DFT results

Compound & Space group & System & Method & IP [eV] \\
\hline
Cr$_2$P$_4$O$_{13}$ & P2$_1$/c & (11-1) surface & r2SCAN+U & 6.7 \\